First-principles data

- cubic indium germanate, Re replacing Ge (Re_Ge), 1 in 8: HSE12s (remark: doubtful: differences from other cells or methods may come from unequal k-meshes, smearings or other settings) maximum local spin moment 1.746 Bohr magnetons
- rhombohedral GaZn3Y4 (R-3m, rhombohedral): DFT-LDA (remark: doubtful: it includes the strain energy of another functional's geometry) ΔEf -0.44 eV atom⁻¹
- Mo2AlC (R3m): r2SCAN meta-GGA cell parameter a 3.000 Å, lattice parameter c 20.32 Å
- BaZnO2 (Pnma), (100) surface, 11.9 Å film: r2SCAN+SOC VBM depth below vacuum 3.14 eV